First-principles data

Q: What does PBE+D3 give for a (0 1 0) slab of anticotunnite rubidium sulphide (5.0 Å film) (remark: doubtful: it includes the strain energy of another functional's geometry)?
A: The surface energy per unit area is 0.33 J/m^2.

Task: estimate the HSE06@PBE result for a (0 1 0) slab of Ga2Al3P2As3 (Cm) (4.0 Å film).
Answer: ionization potential (IP) 6.05 eV

Q: What does GGA-PBEsol give for a (0 1 0) slab of HfZrO4 (HZO) (Pc) (10.1 Å film)?
A: The average nearest-neighbour interatomic distance is 2.052 angstrom, the distance between the top and bottom atomic planes of the slab is 9.258 angstrom and the minimum atomic pair distance r_min is 1.959 angstrom.

Q: What does r2SCAN+SOC give for a (1 1 0) slab of ScInN2 (P4/mmm) (9.2 Å film) (remark: doubtful: it includes the strain energy of another functional's geometry)?
A: The surface energy per unit area is 1.14 J/m^2.

Task: estimate the PBE+D3(BJ) result for a neutral Se interstitial in TaWSSe3 (P3m1) (24-atom cell, from the pure elements).
Answer: energy of formation 2.40 eV

Q: What does LDA give for Mn3ZnN (Pm-3m)?
A: The density of electronic states g(E) within roughly 0.4 eV on either side of the Fermi level is 0.977 states/eV per atom, the spin polarisation in the vicinity of the Fermi level is -2.45 % and the maximum atom-resolved spin moment is 0.995 μ_B.
As measured, Mn3ZnN (cubic, Pm-3m) has an ordered moment of 0.617 μB (for Mn, 4.2 K, Mn I site).

Task: estimate the MACE-MPA-0 (machine-learned potential) result for a (0 0 1) slab of cattierite (cobalt disulfide) (5.4 Å film).
Answer: surface energy per unit area 0.48 J/m^2

Task: estimate the GGA-PBE result for a neutral Ge vacancy (site 2 of 4) in SnSiGe2 (P3m1) (32-atom cell, from the pure elements).
Answer: energy of formation 2.20 eV

Task: estimate the HSE result for a (0 1 0) slab of YCN (C2/m) (5.6 Å film).
Answer: ionization potential (IP) 2.91 eV

Q: What does GGA-PBE give for Co2NiSi6 (Immm)?
A: The density of electronic states g(E) within roughly 0.2 eV on either side of the Fermi level is 0.208 states/eV per atom.

Task: estimate the r²SCAN result for a (1 0 0) slab of Ti3MoSi2C6 (C2) (9.7 Å film).
Answer: density of electronic states g(E) within roughly 0.2 eV on either side of the Fermi level 0.228 states/eV per atom

Task: estimate the PET-OMat-S (machine-learned potential) result for Se-site Br (site 2 of 2) in CdZn4S3Se2 (Cm) (1 in 6).
Answer: substitutional energy 0.72 eV

Q: What does r²SCAN give for the (110) surface of TiS2 (Pca21) (12.7 Å film)?
A: The electron affinity χ is 4.94 eV.

Task: estimate the r2SCAN+rVV10 result for a (1 0 0) slab of NiAl (nickel monoaluminide) (C2/m) (21.4 Å film).
Answer: density of electronic states g(E) within roughly 0.2 eV on either side of the Fermi level 0.541 states/eV per atom

Q: What does MACE-MPA-0 (machine-learned potential) give for Pb5S4Se (R-3m)?
A: The Hill-averaged shear modulus GH is 24.14 GPa, the polycrystalline Young's modulus (Hill) is 62.11 GPa, the stiffness matrix element C11 is 78.79 GPa, the stiffness matrix element C12 is 28.20 GPa, the stiffness matrix element C13 is 38.13 GPa and the stiffness matrix element C33 is 69.26 GPa.

Task: estimate the GGA-PBEsol result for O-site N in argutite (germania) (1 in 16).
Answer: net μ_spin per cell 1 μ_B

Q: What does GGA-PBE give for Si-site Co (site 2 of 5) in CSi5 (P3m1) (1 in 20)?
A: The density of electronic states g(E) within roughly 0.4 eV on either side of the Fermi level is 0.233 states/eV per atom.

Q: What does GGA-PBE give for a neutral La vacancy in A-type lanthana (under +1.5% of biaxial strain in the (0001) plane, 30-atom cell)?
A: The computed max. energy gap near EF is 3.937 eV and the computed electronic gap between occupied and empty levels is 0.000 eV.
In the lab, undoped La2O3 (P-3m1) shows a band gap of 6.0 eV.

Task: estimate the HSE06@PBE result for a (1 1 0) slab of rock-salt rubidium hydride (4.2 Å film).
Answer: electron affinity χ 0.79 eV

Task: estimate the GGA-PBEsol result for InGaAl6 (Immm).
Answer: density ρ 4.099 g/cm3, average nearest-neighbour interatomic distance 2.897 angstrom, a-axis length 5.793 angstrom, lattice constant b 5.801 angstrom, c-axis lattice parameter 8.351 angstrom and mean interatomic distance between gallium and its 12 nearest neighbouring atoms 2.917 angstrom

Task: estimate the PET-OMAD-S (machine-learned potential) result for a (0 0 1) slab of monoclinic zinc tungstate (7.4 Å film).
Answer: surface energy per unit area 1.16 J/m^2

Q: What does PET-OMAD-S (machine-learned potential) give for a neutral Al-on-Zn antisite in ZnAl (R-3m) (50-atom cell, Zn-rich)?
A: The energy of formation is 0.00 eV.

Q: What does r2SCAN+rVV10 give for a neutral S vacancy in Pb3S2Se (Immm) (30-atom cell, from the pure elements) (remark: doubtful: it includes the strain energy of another functional's geometry)?
A: The energy of formation is 2.37 eV.

Task: estimate the WC result for Ca substituting for La in La2NP (R-3m) (1 in 14).
Answer: density of electronic states g(E) within roughly 0.4 eV on either side of the Fermi level 0.261 states/eV per atom